First-principles data

formula & symmetry & method & remark & result \\
\hline
rhombohedral Rb$_{4}$HgCl$_{6}$ & R-3c, No. 167 & r2SCAN+rVV10 & - & ΔE$_{f}$ -1.93 eV/atom \\
orthorhombic HfFe$_{2}$Si$_{2}$ & Pbcm, No. 57 & r2SCAN & - & avg. Bader charge (Hf) 1.62 e; avg. Bader charge (Fe) -0.34 e; avg. Bader charge (Si) -0.47 e \\
Mg2Co2In & Immm & r2SCAN & metallic, and in good metals electrons carry most of the heat & K/μ 3.66; longitudinal wave speed c$_{L}$ 4.37 km/s; transverse wave speed c$_{T}$ 1.96 km/s; average acoustic velocity 2.21 km/s; Debye characteristic temperature 256 K; minimum phonon thermal conductivity 0.70 W/mK \\
Ba4Sn3O10 & Cmce & r2SCAN & - & r2SCAN band gap before spin-orbit correction 3.70 eV \\